YCu11Al (C2/m) / r²SCAN / hyperbolic bandwidth: 0.00 eV / ⟨ε2^inter⟩ (800–2500 nm): 56
La2Pd4SbAs3 (P-4m2) / r²SCAN / dNN(Pd–As): 2.46 angstrom / dNN(Pd–Sb): 2.62 angstrom / dNN(La–Pd): 3.30 angstrom
KCu3O2(AsO4)2 (C2/m) / r²SCAN shifted to the HSE06 gap / static refractive index n(0): 2.24 / electronic dielectric constant: 5.00 / optical constant n at 589 nm: 2.53 / optical birefringence (λ → ∞): 0.471 / refractive-index anisotropy at 589 nm: 0.725 / E_onset (direct absorption, α = 1/μm): 2.47 eV
Ba8PtS3I4 (R-3m) / r²SCAN+rVV10 / avg. Bader vol. (Ba): 29.9 Å3 / avg. Bader vol. (Pt): 46.1 Å3 / avg. Bader vol. (S): 37.3 Å3 / avg. Bader vol. (I): 51.6 Å3
C15H8O4 (P-1) / r²SCAN+rVV10 / effective mass of holes at an angle of 18° to [1−10]: 7.3 mₑ / valence-band hole effective mass at an angle of 12° to the reciprocal axis c*: 8.3 mₑ / effective mass of holes at an angle of 6° to [110]: 16 mₑ
AgVP2O7 (P21/c) / r²SCAN+U / band gap pressure coefficient: -10.5 meV/GPa / computed volume deformation potential of the band gap aV: 0.96 eV / computed logarithmic volume derivative of the minimum direct bandgap: 0.96 eV / fractional change in magnetic moment per fractional change in volume: 0.10 / hydrostatic bulk modulus: 91.5 GPa
LaNiAl11 (C2/m) / r²SCAN / second-order elastic constant C44: 57.5 GPa / second-order elastic constant C55: 38.7 GPa / second-order elastic constant C66: 44.9 GPa / second-order elastic constant C15: -1.8 GPa / second-order elastic constant C25: -10.3 GPa / second-order elastic constant C35: 3.6 GPa
GdTc3O12 (R3c) / r²SCAN / volume: 22 Å³/atom
VN3S2Br2 (P-1) / r²SCAN+rVV10 / hole mass mh at 6° off the b-axis: 1.6 mₑ / effective mass of holes at an angle of 17° to [10−1]: 3.2 mₑ / effective mass of holes at an angle of 19° to [101]: 6.7 mₑ
K2PdHgH6 (Fm-3m) / r²SCAN / Bader partial charge averaged over K sites: 0.83 e / Bader partial charge averaged over Pd sites: 0.09 e / Bader partial charge averaged over Hg sites: -0.07 e / Bader partial charge averaged over H sites: -0.28 e
TaV5S2 (Immm) / r²SCAN / Drude plasma energy ħΩ_p: 3.04 eV / vF,rms: 2.58 ×10⁵ m/s / interconnect figure of merit ρλ: 15.4 ×10⁻¹⁶ Ω m² / minimum plasma frequency: 1.68 eV / largest intraband plasma frequency: 4.05 eV / figure of merit ρλ along the optimal transport axis: 8.98 ×10⁻¹⁶ Ω m²
Sc5RhAu4 (P4/mmm) / r²SCAN / n(Sc 3d) per atom summed over filled states: 1.8 / mean energy of the filled scandium 3d states measured from the Fermi level: -2.50 eV / n(Rh 4d) per atom summed over filled states: 8.5 / mean energy of the filled rhodium 4d states measured from the Fermi level: -2.81 eV / n(Au 5d) per atom summed over filled states: 9.6 / mean energy of the filled gold 5d states measured from the Fermi level: -5.24 eV
Ti2Nb4Ge5 (Ibam) / r²SCAN / Im ε_inter at ħω = 3 eV: 17 / Im ε_inter at ħω = 5 eV: 13
Sr4Ca4CuCo7O24 (Cm) / r²SCAN+U / n(Cu 3d) per atom summed over filled states: 9.0 / mean energy of the filled copper 3d states measured from the Fermi level: -3.14 eV / n(Co 3d) per atom summed over filled states: 6.8 / mean energy of the filled cobalt 3d states measured from the Fermi level: -4.97 eV / n(O 2p) per atom summed over filled states: 5.1 / mean energy of the filled oxygen 2p states measured from the Fermi level: -2.49 eV
epsilon-Au3In / r²SCAN / incompressibility: 125 GPa
Ba2Mg3ZnSn4 (P-4m2) / r²SCAN / volume: 28 Å³/atom